Calculated properties

## RuSi (space group Pm-3m), Pd on Ru's site
optB86b-vdW on r2SCAN geometries results
remark: not checked against measurements; may not be converged with the cell's size
defect formation energy of dissolved Pd, chemical potentials fixed by bulk Pd and bulk Ru: 1.41 eV

## titanium disilicide (space group Cmcm), Be substituting for Si, most favorable crystallographically distinct site
PBEsol on r2SCAN geometries results
remark: not checked against measurements
defect formation energy of dissolved Be, chemical potentials fixed by bulk Be and bulk Si: 0.14 eV

## titanium monosilicide (space group Pnma), Ir at an interstitial site
optB86b-vdW on r2SCAN geometries results
remark: not checked against measurements
heat of solution of Ir from bulk iridium: 3.10 eV

## TaC (space group Fm-3m), S trapped at a vacancy of Ta, S next to 5 Ta and 6 C, host C displaced off the lattice sites, including the vacancy's formation, S taken from H2S with release of H2, removed Ta referred to the pure element
RPBE on rescaled r2SCAN geometries results
remark: not checked against measurements
energy of solution ΔE_sol (ZPE not included): 6.39 eV
E_sol incl. r2SCAN ZPE: 6.32 eV

## copper dialuminide (space group I4/mcm), Ca substituting for Al, rich limits from the elemental reference phases or the onset of spontaneous vacancy formation, neglecting secondary compound phases
r²SCAN results
remark: not checked against measurements
dissolution energy of Ca from bulk Ca (Cu-rich): -0.04 eV
dissolution energy of Ca from bulk Ca (Al-rich): 0.20 eV

## Ta4N3 (space group I4/mmm), Mn substituting for N, ordered-vacancy NaCl-type structure, most stable of the symmetry-inequivalent sites
r²SCAN results
remark: not checked against measurements; the ideal crystal is unstable in this method
defect formation energy of dissolved Mn, chemical potentials set by bulk Mn and N2: 6.77 eV

## WC (space group P-6m2), Be on W's site, rich limits set by the pure elements or spontaneous vacancies, ignoring other compounds
RPBE on r2SCAN geometries results
remark: not checked against measurements; may not be converged with the cell's size
dissolution energy of Be from bulk Be (W-rich): 4.36 eV
dissolution energy of Be from bulk Be (C-rich): 3.96 eV

## extra W atom in borosilicate glass with four B to 15 Si, total charge +3, E_F halfway between the band edges, sample mean over cells with the metal at each cell's lowest-energy site
HSE06 on r2SCAN geometries results
remark: not checked against measurements; the glass is a bond-switching model
solution energy relative to a free W atom: 1.71 eV

## platinum dialuminide (space group Fm-3m), Ca substituting for Pt, rich limits from the elemental reference phases or the onset of spontaneous vacancy formation, neglecting secondary compound phases
optB86b-vdW on r2SCAN geometries results
remark: not checked against measurements
dissolution energy of Ca from bulk Ca (Pt-rich): 3.67 eV
dissolution energy of Ca from bulk Ca (Al-rich): 1.01 eV

## amorphous phase of Sc2O3, one triplet O2 molecule, energetically preferred site in one glass model, centered 1.01 Å from the nearest atom of the unperturbed network, closest approach O–Sc at 2.21 Å
r2SCAN+rVV10 results
remark: not checked against measurements; a learned potential made the glass; bonds of the glass change; the search can miss sites where the gas takes an electron or reacts; the gas is partly an ion, which semilocal DFT favours; some of the gas's spin passes to the glass
solution energy (relative to the free gas, negative if bound): 1.32 eV
ZPE correction to E_sol: 0.06 eV

## one additional Ni atom in a densified amorphous SiO2 network, total charge +3, E_F halfway between the band edges, sample mean over cells with the metal at each cell's lowest-energy site
r2SCAN+rVV10 on r2SCAN geometries results
remark: not checked against measurements; the glass is a bond-switching model; charge or spin leaves the guest in some cells; an electronic state is unsure
insertion energy relative to bulk Ni: 7.77 eV
solution energy relative to a free Ni atom: 2.92 eV

## Ta4N5 (space group I4/m), Ni on N's site, the lowest of the inequivalent sites
r²SCAN results
remark: not checked against measurements
defect formation energy of dissolved Ni, chemical potentials set by bulk Ni and N2: 3.25 eV